We ran GGA-PBEsol on (Y, W) co-doped anatase TiO2 (2 Y_Ti + 1 W_Ti in 16 f.u.) (lowest arrangement found, stress-free, space group P1, the ideal anatase cell's axes a ≤ b) (remark: not checked against measurements; the cell is polar, so this may be a frozen ferroelectric's response; includes local shifts around the defects) and found that its ionic polarisation using formal charges is 6.9 μC/cm2.